Calculated properties

## InMgAgTe3 (Cm, No. 8)
r²SCAN results
density: 5.12 g/cm³
energy above competing phases: 18 meV/atom
cohesive energy: 2.88 eV/atom

## InCuCaTe3 (Cm, No. 8)
r²SCAN+rVV10 results
density: 4.90 g/cm³
energy above competing phases: 166 meV/atom
cohesive energy: 3.45 eV/atom

## SrAlO4B (Cccm, No. 66)
r²SCAN results
density: 3.15 g/cm³
energy above competing phases: 2 meV/atom
cohesive energy: 6.41 eV/atom

## InNi2Ti3 (P4/mmm, No. 123)
r²SCAN results
density: 6.75 g/cm³
energy above competing phases: 52 meV/atom
cohesive energy: 4.62 eV/atom
states at Fermi level: 0.94 per eV per atom

## AlGeSe3 (P-31m, No. 162)
r²SCAN+rVV10 results
density: 4.76 g/cm³
energy above competing phases: 12 meV/atom
cohesive energy: 3.81 eV/atom

## PbY3C (Pm-3m, No. 221)
r²SCAN results
density: 6.82 g/cm³
energy above competing phases: -26 meV/atom
cohesive energy: 5.28 eV/atom
states at Fermi level: 0.45 per eV per atom

## Fe4NaAs2 (R-3m, No. 166)
r²SCAN results
density: 5.75 g/cm³
energy above competing phases: 5 meV/atom
cohesive energy: 3.86 eV/atom
states at Fermi level: 0.31 per eV per atom

## PbCaTeO6 (P312, No. 149)
r²SCAN results
density: 6.19 g/cm³
energy above competing phases: 7 meV/atom
cohesive energy: 4.32 eV/atom

## HfGeS3 (Pnma, No. 62)
r²SCAN+rVV10 results
density: 5.02 g/cm³
energy above competing phases: 5 meV/atom
cohesive energy: 5.19 eV/atom

## zinc blende BePo
r²SCAN+rVV10 results
density: 7.25 g/cm³
energy above competing phases: -105 meV/atom
cohesive energy: 3.28 eV/atom
observed: density = 7.3 g/cm³ (sphalerite)

## AgNb2Se4 (Pmc21)
r²SCAN+rVV10 results
density: 6.37 g/cm³
energy above competing phases: 34 meV/atom
cohesive energy: 4.76 eV/atom

## Sm6Ge3Se14 (P3, No. 143)
r²SCAN+rVV10 results
density: 6.46 g/cm³
energy above competing phases: -2 meV/atom